Computed values

PET-OMat-S (machine-learned potential) predicts that CoSn (No. 221) has a Hill-averaged shear modulus G<sub>H</sub> of 17.12 GPa, a Young's modulus E in the Hill approximation of 48.95 GPa, a c<sub>11</sub> of 138.9 GPa, a c<sub>12</sub> of 103.6 GPa, a c<sub>44</sub> of 16.77 GPa and a ν (Hill average) of 0.429.

GGA-PBE predicts that CdPb<sub>3</sub>SeTe<sub>3</sub> (No. 47) has a formation enthalpy of -0.42 eV atom⁻¹.